Calculated properties

Q: What does LAK on r²SCAN geometries give for an O atom (bonded to 1 In, 2 Ga and 1 Zn; 3.76 Å from the defect) at an O vacancy (charge 0; the missing O was bonded to 3 Ga; nearest metals Ga at 1.7 Å, Ga at 1.9 Å, Ga at 2.4 Å, Ga at 2.8 Å and Zn at 3.3 Å) in InGaZnO₄ quenched into the amorphous state at 3 K ps⁻¹ (remark: such values missed their lab check; a learned potential made the glass)?
A: The quadrupole coupling C_Q of ¹⁷O is -3.51 MHz.